First-principles data

Formula & Case & Functional & Remark & Result \\
\hline
H/Si(111) at a coverage of one H on each first-layer Si & reaction Si-H* + SiCl4 → Si-SiCl3* + HCl (ligand exchange on a hydrogen-ended surface), 1.15 nm² cell & transition-state theory on rev-vdW-DF2//r2SCAN+rVV10 & not checked against measurements & log10 reaction rate (s⁻¹ per free site, from the gas, 1 Torr, 100 °C) -26.5; log10 reaction rate (s⁻¹ per free site, from the gas, 1 Torr, 200 °C) -20.4; log10 reaction rate (s⁻¹ per free site, from the gas, 1 Torr, 300 °C) -16.4; log10 reaction rate (s⁻¹ per free site, from the gas, 1 Torr, 400 °C) -13.6; log10 of the rate constant (s⁻¹) for reaction from the adsorbed state at 100 °C -19.0; log10 of the rate constant (s⁻¹) for reaction from the adsorbed state at 200 °C -12.2 \\
Cl-terminated Si(001)-(2×1) with one subsurface Ge atom directly below the reaction site & reaction SiCl2(g) + Cl* → SiCl3* (insertion in a surface bond) at a surface Si atom, 2.36 nm² cell & transition-state theory on rev-vdW-DF2//r2SCAN+rVV10 & not checked against measurements & base-10 logarithm of the per-site rate (s⁻¹, per free site) of barrier crossing from the gas at 1 Torr and 400 °C -0.3; base-10 logarithm of the per-site rate (s⁻¹, per free site) of barrier crossing from the gas at 1 Torr and 600 °C 0.1; base-10 logarithm of the per-site rate (s⁻¹, per free site) of barrier crossing from the gas at 1 Torr and 800 °C 0.4; base-10 logarithm of the per-site rate (s⁻¹, per free site) of barrier crossing from the gas at 1 Torr and 1000 °C 0.6; log10 of the rate constant in s⁻¹ from the adsorbed state at 400 °C 8.8; log10 of the rate constant in s⁻¹ from the adsorbed state at 600 °C 9.4 \\